- CoTe (F-43m, no. 216): r2SCAN+rVV10 E_f 0.05 eV atom⁻¹; vs experiment: CoTe (P63/mmc): formation enthalpy -38 kJ/mol (298 K)
- AuZn15Sn16Sb32 (P-4, no. 81), spin-restricted: HSEsol density ρ 5.86 g/cm³
- Pd5Zn2As (Pbam), (041) surface: r2SCAN meta-GGA workfunction 4.81 eV
- AlTiN2 (R-3m, no. 166): DFT-LDA shear modulus 215 GPa, modulus of elasticity 519 GPa; vs experiment: Ti0.5Al0.5N (alloy): Young's modulus 450 GPa (film, approximate, sputtered coating, residual stress -1.5 GPa)
- Tm2InTe (R-3m, no. 166), (10-14)-oriented surface: r2SCAN meta-GGA specific surface energy 0.68 J m-2
- HfTa3Si2 (Fmm2, no. 42): r2SCAN meta-GGA density ρ 13.02 g/cm³, energy relative to the most stable decomposition products 34 meV atom⁻¹, energy of cohesion 7.24 eV atom⁻¹, total DOS at the Fermi energy 0.54 per eV per atom
- YIn2Sn (P4/mmm, no. 123): r2SCAN meta-GGA density ρ 7.24 g/cm³, energy relative to the most stable decomposition products 12 meV atom⁻¹, energy of cohesion 3.54 eV atom⁻¹, total DOS at the Fermi energy 0.42 per eV per atom
- GaAlAsP (R3m): r2SCAN+rVV10 Wulff shape flatness 1, weighted surface energy γ̄ (Wulff shape) 1.009 J m-2
- Sb2SiTe4 (R-3m): rev-vdW-DF2 density ρ 6.10 g/cm³, energy relative to the most stable decomposition products 72 meV atom⁻¹
- D03 Fe3Co (Fm-3m), interstitial N: r2SCAN meta-GGA E_bind (single N interstitial) -0.69 eV, partial atomic volume of a single added N atom 7.9 Å³, net cell magnetic moment change ΔM for one added N atom 0.47 μ_B
- Ga2GeSe (P-4m2): r2SCAN+rVV10 density ρ 5.15 g/cm³, energy relative to the most stable decomposition products 17 meV atom⁻¹, energy of cohesion 3.53 eV atom⁻¹
- SrBe3O4 (P-62c, no. 190): an optimally tuned hybrid (PBE-based) tuned SR EXX fraction 32.2 %, Wannier function spread (tuning orbital) 1.14 Å²
- Y3PtO (Cmcm, no. 63), (011)-oriented surface: r2SCAN+rVV10 specific surface energy 1.38 J m-2
- CoTaO4 (I41md, no. 109), spin-restricted: r2SCAN+rVV10 density ρ 8.28 g/cm³, energy of cohesion 6.46 eV atom⁻¹
- cadmoindite (CdIn2S4), (310)-oriented surface: r2SCAN meta-GGA specific surface energy 0.54 J m-2
- ordered InAs0.25P0.75 (Amm2, no. 38): G0W0 from r2SCAN (with r2SCAN's spin-orbit coupling added) calculated E_g^dir (G0W0+SOC) 1.07 eV, calculated ΔE_g (direct minus fundamental, SOC-corrected G0W0) 0.00 eV
- Nb48BeSi15 (P1), (110) surface: r2SCAN meta-GGA specific surface energy 2.21 J m-2
- GdTa3O9 (P21/m, no. 11): r2SCAN meta-GGA bulk modulus 148 GPa
- Hf3SnO8 (P1, no. 1), (1-10)-oriented surface, against: InP: HSE06, as a correction to r2SCAN (remark: from the mean of two faces 0.4 eV apart; a learned potential puts a cut that couldn't be used 0.28 J/m² lower) ionization energy (HSE06) 7.15 eV, E_vac − E_C (HSE06) 1.81 eV
- Li2CdSb (Fm-3m, no. 225): r2SCAN+rVV10 volume per atom 19.0 Å^3/atom
- Zr4CuAl (P4/mmm, no. 123), (103)-oriented surface: r2SCAN meta-GGA workfunction 4.08 eV
- In6MoO12 (R-3): r2SCAN meta-GGA bulk modulus 172 GPa
- Mg3Pt5 (Cmmm), (110) surface: r2SCAN+rVV10 specific surface energy 2.01 J m-2
- BaMg4Ge2 (Cmmm, no. 65): DFT (PBEsol) density ρ 3.78 g/cm³, energy relative to the most stable decomposition products 29 meV atom⁻¹, total DOS at the Fermi energy 0.32 per eV per atom